Calculated properties

We ran HSE06 on FrKBrCl (space group P2/m) and found that its formation energy is -1.9 eV/atom.

We ran rVV10 on Ga2Te2Se (space group Cm) and found that its formation energy is -0.3 eV/atom.

We ran vdW-DF-cx on Rb2CaMgAs2 (space group P-4m2) and found that its formation energy is -0.9 eV/atom.

When Cu2GeSSe2 (space group Imm2) is calculated with AM05 (remark: doubtful: it includes the strain energy of another functional's geometry), the formation energy is -0.2 eV/atom.

We ran vdW-DF2 on ordered GaAs0.8Sb0.2 (space group Cm) (remark: doubtful: it includes the strain energy of another functional's geometry) and found that its formation energy is -0.2 eV/atom.

When ordered In0.5Al0.5P0.5As0.5 (space group Pmm2) is calculated with HSE06 (remark: doubtful: it includes the strain energy of another functional's geometry), the formation energy is -0.5 eV/atom.

When HgAs4Sb4S (space group R3m) is calculated with PET-OMat-S (machine-learned potential) (remark: doubtful: it relaxed to a cell whose proportions differ from the given one's by over 8%), the formation energy is 0.1 eV/atom.

When In3Al2P2As3 (space group R3m) is calculated with PBEsol, the formation energy is -0.3 eV/atom.

We ran WC on CsInS2 (space group I-4m2) (remark: doubtful: it includes the strain energy of another functional's geometry) and found that its formation energy is -0.9 eV/atom.

When Sc2InYN4 (space group R3m) is calculated with r2SCAN, the formation energy is -1.5 eV/atom.

We ran PET-MAD-S 1.6 (machine-learned potential) on ordered Cd0.4Mg0.6S0.6Se0.4 (space group R3m) and found that its formation energy is -1.3 eV/atom.

We ran PBEsol on Al3Cu2Ni (space group Imma) and found that its formation energy is -0.3 eV/atom.

When Hf2ZrNbN4 (space group P3m1) is calculated with r2SCAN, the formation energy is -1.7 eV/atom.

When PbMgSSe (space group C2/m) is calculated with rVV10 (remark: doubtful: it includes the strain energy of another functional's geometry), the formation energy is -1.0 eV/atom.

When PdCu4 (space group I4/m) is calculated with r2SCAN+SOC, the formation energy is -0.1 eV/atom.

When BaMgCu2 (space group R3m) is calculated with r2SCAN, the formation energy is 0.0 eV/atom.

We ran r2SCAN on WTiC2 (space group P31m) and found that its formation energy is -0.1 eV/atom.

We ran PET-MAD-S 1.6 (machine-learned potential) on Zn2SnTe3Se (space group Cm) and found that its formation energy is -0.5 eV/atom.

We ran PBEsol on LaCuAlSi2 (space group I4mm) and found that its formation energy is -0.5 eV/atom.

We ran HSE06 on Zr2TiSi6 (space group C222) (remark: doubtful: it includes the strain energy of another functional's geometry) and found that its formation energy is -0.5 eV/atom.

We ran r2SCAN on Ag2HgSiSe4 (space group Pmn21) and found that its formation energy is -0.3 eV/atom.

When Hf3Se4Te2 (space group P3m1) is calculated with optB88-vdW, the formation energy is -1.2 eV/atom.

When ordered Sn0.25Ge0.75O2 (space group Immm) is calculated with GAM (remark: doubtful: it includes the strain energy of another functional's geometry), the formation energy is -1.4 eV/atom.

We ran LDA on strontium metatantalate (space group C2/m) and found that its formation energy is -3.3 eV/atom.